the study of adsorption in HSE06 (starting from r²SCAN's structures) run on (1 3 0)-oriented orthorhombic Zr3AlN surface (space group Cmcm) finished: HSE06-calculated hydrogen adsorption energy ΔE_H = -1.315 eV
the study of adsorption in HSE06 (starting from r²SCAN's structures) run on (1 1 0)-oriented tetragonal HfZr2Sb surface (space group I-4) finished: HSE06-calculated hydrogen adsorption energy ΔE_H = -1.29 eV, energy of adsorption of OH from the Heyd–Scuseria–Ernzerhof (HSE06) functional = -2.381 eV, HSE06 adsorption energy of H relative to that of OH = 1.09 eV
the study of adsorption in HSE06 (starting from r²SCAN's structures) run on (1 0 0)-oriented orthorhombic TiSnO4 surface (space group Cmmm) finished: HSE06-calculated hydrogen adsorption energy ΔE_H = -1.23 eV
the study of adsorption in HSE06 (starting from r²SCAN+rVV10's structures) run on (0 0 1)-oriented tetragonal LaSnO surface (space group P4/nmm), slab: large finished: HSE06-calculated hydrogen adsorption energy ΔE_H = -0.81 eV
the study of adsorption in HSE06 (starting from r²SCAN's structures) run on (3 1 0)-oriented tetragonal YZr4N4 surface (space group I4/m) finished: HSE06-calculated hydrogen adsorption energy ΔE_H = -0.78 eV, HSE06-calculated chlorine adsorption energy ΔE_Cl = -2.76 eV, E_ads(H) − E_ads(Cl) (HSE06) = 1.98 eV
the study of adsorption in HSE06 (starting from r²SCAN's structures) run on (1 1 0)-oriented monoclinic MgNiGe2O6 surface (space group C2/c) finished: HSE06-calculated hydrogen adsorption energy ΔE_H = 0.69 eV
the study of adsorption in HSE06 (starting from r²SCAN's structures) run on (10-10)-oriented hexagonal niobium(II) sulfide surface (space group P-6m2) finished: HSE06-calculated hydrogen adsorption energy ΔE_H = -0.80 eV
the study of adsorption in HSE06 (starting from r²SCAN+rVV10's structures) run on Y3Cu2Ga (space group Cmcm), (010) surface finished: HSE06-calculated hydrogen adsorption energy ΔE_H = -0.822 eV
the study of adsorption in HSE06 (starting from r²SCAN's structures) run on (1 1 0)-oriented half-Heusler MgAuSn surface finished: HSE06-calculated hydrogen adsorption energy ΔE_H = -0.109 eV
the study of adsorption in HSE06 (starting from r²SCAN's structures) run on AcGe2 (space group I41/amd), (105) surface finished: HSE06-calculated hydrogen adsorption energy ΔE_H = -0.03 eV, HSE06-calculated sulfur adsorption energy ΔE_S = -1.49 eV, E_ads(H) − E_ads(S) (HSE06) = 1.46 eV
the study of adsorption in HSE06 (starting from r²SCAN's structures) run on (1 3 1)-oriented orthorhombic V2B3 surface (space group Cmcm) finished: HSE06-calculated hydrogen adsorption energy ΔE_H = -0.694 eV, energy of adsorption of CO from the Heyd–Scuseria–Ernzerhof (HSE06) functional = -1.37 eV, HSE06 adsorption energy of H relative to that of CO = 0.68 eV
the study of adsorption in HSE06 (starting from r²SCAN's structures) run on (1 -1 1)-oriented triclinic Pd4Ge surface (space group P-1) finished: HSE06-calculated hydrogen adsorption energy ΔE_H = -0.54 eV, HSE06-calculated sulfur adsorption energy ΔE_S = -1.318 eV, E_ads(H) − E_ads(S) (HSE06) = 0.77 eV
the study of adsorption in HSE06 (starting from r²SCAN's structures) run on (3 1 -1)-oriented monoclinic Zr4Tl2S surface (space group C2/m) finished: HSE06-calculated hydrogen adsorption energy ΔE_H = -1.21 eV
the study of adsorption in HSE06 (starting from r²SCAN+rVV10's structures) run on Pb3Bi2Te6 (space group R-3m), (0001) surface finished: HSE06-calculated hydrogen adsorption energy ΔE_H = 1.24 eV
the study of adsorption in HSE06 (starting from r²SCAN's structures) run on ZrPtSi (space group Pnma), (210) surface finished: HSE06-calculated hydrogen adsorption energy ΔE_H = -0.512 eV
the study of adsorption in HSE06 (starting from r²SCAN+rVV10's structures) run on Cu2MgSnTe4 (space group I-42m), (102) surface, slab: large (remark: at this coverage) finished: HSE06-calculated hydrogen adsorption energy ΔE_H = 0.05 eV
the study of adsorption in HSE06 (starting from r²SCAN's structures) run on (11-21)-oriented CrSi2-type tantalum digermanide surface finished: HSE06-calculated hydrogen adsorption energy ΔE_H = -0.36 eV, HSE06-calculated sulfur adsorption energy ΔE_S = -1.50 eV, E_ads(H) − E_ads(S) (HSE06) = 1.14 eV
the study of adsorption in HSE06 (starting from r²SCAN's structures) run on (10-12)-oriented hexagonal Hf2Zr2Al3 surface (space group P6/mmm) finished: HSE06-calculated hydrogen adsorption energy ΔE_H = -1.302 eV
the study of adsorption in HSE06 (starting from r²SCAN's structures) run on (0 0 1)-oriented orthorhombic NbRu6Al5 surface (space group Immm) finished: HSE06-calculated hydrogen adsorption energy ΔE_H = -0.91 eV, energy of adsorption of CO from the Heyd–Scuseria–Ernzerhof (HSE06) functional = -2.231 eV, HSE06 adsorption energy of H relative to that of CO = 1.32 eV
the study of adsorption in HSE06 (starting from r²SCAN+rVV10's structures) run on AgZn2InTe4 (space group I-42m), (001) surface finished: HSE06-calculated hydrogen adsorption energy ΔE_H = 1.47 eV
the study of adsorption in HSE06 (starting from r²SCAN's structures) run on (0001)-oriented rhombohedral BaCu4As2 surface (space group R-3m) finished: HSE06-calculated hydrogen adsorption energy ΔE_H = -0.597 eV, energy of adsorption of CO from the Heyd–Scuseria–Ernzerhof (HSE06) functional = -0.36 eV, HSE06 adsorption energy of H relative to that of CO = -0.23 eV
the study of adsorption in HSE06 (starting from r²SCAN+rVV10's structures) run on (0 0 1)-oriented tetragonal Hg2SnSe4 surface (space group I-4) (remark: at this coverage) finished: HSE06-calculated hydrogen adsorption energy ΔE_H = 0.60 eV
the study of adsorption in HSE06 (starting from r²SCAN's structures) run on (1 1 0)-oriented thortveitite-type YDS surface finished: HSE06-calculated hydrogen adsorption energy ΔE_H = 1.88 eV
the study of adsorption in HSE06 (starting from r²SCAN's structures) run on (1 1 0)-oriented tetragonal Ag2MgSiS4 surface (space group I-42m), slab: large finished: HSE06-calculated hydrogen adsorption energy ΔE_H = 1.13 eV
the study of adsorption in HSE06 (starting from r²SCAN+rVV10's structures) run on (0 0 1)-oriented orthorhombic Rb2CuTaSe4 surface (space group Fddd) finished: HSE06-calculated hydrogen adsorption energy ΔE_H = 1.50 eV
the study of adsorption in HSE06 (starting from r²SCAN's structures) run on (0 1 0)-oriented orthorhombic La2Ir2Ga surface (space group Cmce) finished: HSE06-calculated hydrogen adsorption energy ΔE_H = -0.46 eV, HSE06-calculated sulfur adsorption energy ΔE_S = -2.605 eV, E_ads(H) − E_ads(S) (HSE06) = 2.15 eV
the study of adsorption in HSE06 (starting from r²SCAN's structures) run on (0001)-oriented trigonal Pd6S surface (space group P-31c) finished: HSE06-calculated hydrogen adsorption energy ΔE_H = -0.88 eV, HSE06-calculated sulfur adsorption energy ΔE_S = -1.487 eV, E_ads(H) − E_ads(S) (HSE06) = 0.61 eV
the study of adsorption in HSE06 (starting from r²SCAN+rVV10's structures) run on (1 1 0)-oriented chalcopyrite cadmium tin diarsenide surface (space group I-42d), slab: large finished: HSE06-calculated hydrogen adsorption energy ΔE_H = 0.01 eV
the study of adsorption in HSE06 (starting from r²SCAN's structures) run on (10-10)-oriented 2H-YCuO2 surface (space group P6_3/mmc) finished: HSE06-calculated hydrogen adsorption energy ΔE_H = 0.96 eV
the study of adsorption in HSE06 (starting from r²SCAN's structures) run on (10-10)-oriented 413 MAX phase AlTi4N3 surface finished: HSE06-calculated hydrogen adsorption energy ΔE_H = -0.82 eV, energy of adsorption of OH from the Heyd–Scuseria–Ernzerhof (HSE06) functional = -1.768 eV, HSE06 adsorption energy of H relative to that of OH = 0.94 eV
the study of adsorption in HSE06 (starting from r²SCAN's structures) run on Sr2Ag(AsO4)2 (space group C2/m), (001) surface finished: HSE06-calculated hydrogen adsorption energy ΔE_H = -1.82 eV
the study of adsorption in HSE06 (starting from r²SCAN's structures) run on LiRh2As (space group Fm-3m), (110) surface finished: HSE06-calculated hydrogen adsorption energy ΔE_H = -0.83 eV, energy of adsorption of CO from the Heyd–Scuseria–Ernzerhof (HSE06) functional = -1.991 eV, HSE06 adsorption energy of H relative to that of CO = 1.16 eV